First-principles data

compound & system & method & net charge of the reacting Ag atom from Bader analysis of the transition state [e] & net charge of the reacting O atom from Bader analysis of the transition state [e] & net charge of the reacting H atom from Bader analysis of the transition state [e] \\
\hline
clean (111) surface of Ag & reaction H2O → OH* + H* (dissociative adsorption), 1.15 nm² simulation cell & r2SCAN+rVV10 & 0.14 & -1.12 & 0.06 \\